Calculated properties

gaseous CHF2CHF2, name: 1,1,2,2-tetrafluoroethane
functional: binary-encounter-Bethe (BEB) theory on G0W0 levels//ωB97X-D3(BJ)
remark: not checked against measurements
electron ionization (EI) cross-section peak energy: 112 eV

gaseous SiH2(vinyl), name: dihydrido(vinyl)silicon
functional: binary-encounter-Bethe (BEB) theory on G0W0 levels//ωB97X-D3(BJ)
remark: not checked against measurements
electron ionization (EI) cross-section peak energy: 64 eV

gaseous P(vinyl)3, name: trivinylphosphine
functional: binary-encounter-Bethe (BEB) theory on G0W0 levels//ωB97X-D3(BJ)
remark: not checked against measurements
electron ionization (EI) cross-section peak energy: 68 eV

gaseous Mg(NHMe)(NEtMe), name: (ethylmethylamido)(methylamido)magnesium
functional: binary-encounter-Bethe (BEB) theory on G0W0 levels//ωB97X-D3(BJ)
remark: not checked against measurements
electron ionization (EI) cross-section peak energy: 70 eV

gaseous SiCl2(NH2), name: amidodichlorosilicon
functional: binary-encounter-Bethe (BEB) theory on G0W0 levels//ωB97X-D3(BJ)
remark: not checked against measurements
electron ionization (EI) cross-section peak energy: 68 eV

gaseous SiMe(NCO), name: (isocyanato)(methyl)silicon
functional: binary-encounter-Bethe (BEB) theory on G0W0 levels//ωB97X-D3(BJ)
remark: not checked against measurements
electron ionization (EI) cross-section peak energy: 74 eV

gaseous XeF4, name: xenon tetrafluoride
functional: binary-encounter-Bethe (BEB) theory on G0W0 levels//ωB97X-D3(BJ)
remark: not checked against measurements
electron ionization (EI) cross-section peak energy: 107 eV

gaseous GaH2, name: gallium dihydride
functional: binary-encounter-Bethe (BEB) theory on G0W0 levels//ωB97X-D3(BJ)
remark: not checked against measurements
electron ionization (EI) cross-section peak energy: 62 eV

gaseous BFBr, name: bromofluoroboron
functional: binary-encounter-Bethe (BEB) theory on G0W0 levels//ωB97X-D3(BJ)
remark: not checked against measurements
electron ionization (EI) cross-section peak energy: 74 eV

gaseous BiH3, name: bismuth trihydride
functional: binary-encounter-Bethe (BEB) theory on G0W0 levels//ωB97X-D3(BJ)
remark: not checked against measurements
electron ionization (EI) cross-section peak energy: 52 eV

gaseous Al(OiPr)2, name: diisopropoxoaluminium
functional: binary-encounter-Bethe (BEB) theory on G0W0 levels//ωB97X-D3(BJ)
remark: not checked against measurements
electron ionization (EI) cross-section peak energy: 74 eV

gaseous TeMe(SH), name: methyl(sulfanyl)tellurium
functional: binary-encounter-Bethe (BEB) theory on G0W0 levels//ωB97X-D3(BJ)
remark: not checked against measurements
electron ionization (EI) cross-section peak energy: 58 eV

gaseous SiBrI3, name: bromotriiodosilane
functional: binary-encounter-Bethe (BEB) theory on G0W0 levels//ωB97X-D3(BJ)
remark: not checked against measurements
electron ionization (EI) cross-section peak energy: 54 eV

gaseous 4-FC6H4NH2, name: 4-fluoroaniline
functional: binary-encounter-Bethe (BEB) theory on G0W0 levels//ωB97X-D3(BJ)
remark: not checked against measurements
electron ionization (EI) cross-section peak energy: 79 eV

gaseous SbCl3(NHMe2), name: trichloro(dimethylamine)antimony
functional: binary-encounter-Bethe (BEB) theory on G0W0 levels//ωB97X-D3(BJ)
remark: not checked against measurements
electron ionization (EI) cross-section peak energy: 68 eV

gaseous AlMe2(O2CH), name: (formato)dimethylaluminium
functional: binary-encounter-Bethe (BEB) theory on G0W0 levels//ωB97X-D3(BJ)
remark: not checked against measurements
electron ionization (EI) cross-section peak energy: 77 eV